Computed values

NiPdGe₂ (010) (space group Pmc2₁, #26) (film thickness 12.0 Å) was studied in PET-OMat-S (machine-learned potential), where its specific surface energy equals 1.25 J/m².

The (11-20) surface of Li2Si (space group R-3m) (4.3 Å film) was studied in LDA (remark: doubtful: it includes the strain energy of another functional's geometry), where its specific surface energy equals 0.69 J/m².